1. tungsten iron boride WFe3B4 [Pm]: r²SCAN computed bandgap 0.00 eV
2. chromium tungsten molybdenum telluride CrW6Mo7Te28 [P-6]: r²SCAN+rVV10 computed bandgap 0.56 eV
3. La4AsP3 [Pm-3m]: HSE computed bandgap 0.08 eV
4. beryllium zinc phosphide BeZnP4 [P41]: HSE computed bandgap 1.92 eV
5. ZnSbAsO6 [P42nm]: HSE computed bandgap 2.56 eV
6. Cu15B16HSe31S [P1]: r²SCANh computed bandgap 2.30 eV
7. SrCuSbS3 [Pmn21]: an optimally tuned hybrid with spin-orbit coupling computed bandgap 2.30 eV
8. scandium nickel antimonide ScNi4Sb2 [P42/mnm]: GGA-PBEsol computed bandgap 0.00 eV
9. titanium aluminum bismuth oxide Ti7AlBi2O2 [I4/mmm]: r²SCAN computed bandgap 0.00 eV
10. lithium yttrium fluoride LiYF4 [Ia-3d]: HSE computed bandgap 8.97 eV; vs measured: LiYF4 (I41/a): band gap 10.5 eV
11. NaAlSiSe4 [I-4]: r²SCAN computed bandgap 3.21 eV
12. silver bismuth oxide AgBiO2 [R-3m]: r²SCAN computed bandgap 1.15 eV
13. AgSr2LiTe2F2 [P-4m2]: HSE computed bandgap 2.80 eV
14. Al16Cu16Si4O41 [Cm]: r²SCAN+U+rVV10 computed bandgap 0.00 eV
15. barium indium bismuth fluoride Ba2InBi2F [P212121]: HSE computed bandgap 1.06 eV
16. Ag4Si5O12 [I-4]: HSE computed bandgap 4.34 eV
17. BeAg2SiSe2S2 [P1]: r²SCAN+rVV10 computed bandgap 2.28 eV
18. W6OBr3Cl7 [R32]: HSE computed bandgap 3.63 eV
19. B5C2N5 [Cc]: r²SCAN+rVV10 computed bandgap 1.52 eV
20. strontium sulfide SrS [F-43m]: r²SCANh computed bandgap 4.02 eV; vs measured: SrS (Fm-3m): band gap 4.1 eV (298 K)
21. copper palladium vanadium oxide CuPdVO6 [P-421m]: r²SCANh computed bandgap 0.49 eV
22. barium titanium nitride Ba4TiN4 [P-1]: r²SCANh computed bandgap 1.65 eV
23. lanthanum iridium boride La4Ir9B2 [P-3m1]: r²SCAN+rVV10 computed bandgap 0.00 eV
24. Zr5In7Ga5Sn3 intermetallic [I4/m]: r²SCAN computed bandgap 0.00 eV
25. Ni6Ge3Sb [C2]: r²SCAN computed bandgap 0.00 eV
26. GaCu5Si2Se8 [P1]: r²SCANh computed bandgap 0.76 eV
27. RbTaNb12O33 [Pmmm]: HSE computed bandgap 3.20 eV
28. barium cadmium hydride BaCdH4 [Pnma]: HSE computed bandgap 3.49 eV
29. lead lanthanum tantalum oxide PbLa8Ta3O21 [C2/m]: r²SCANh computed bandgap 2.32 eV
30. bismuth oxide Bi2O3 [Pbcn]: r²SCAN computed bandgap 2.39 eV; vs measured: Bi2O3 (P21/c): band gap 2.8 eV (approximate)
31. barium titanium niobium oxide Ba2TiNbO6 [Fm-3m]: r²SCAN computed bandgap 0.00 eV
32. ZnBe3O4 [I-42m]: HSE computed bandgap 6.34 eV